Compound	Space group	Case	Theory	Electronic DOS in a window of about ±0.4 eV centered on the Fermi energy [states/eV per atom]
rhombohedral C₄Hf₂NbTa	R3̄m, No. 166	-	HSE06	0.244
orthorhombic CuLa₃	Pnma, No. 62	K_La (15-fold site), 1 in 24	GGA-PBEsol	1.306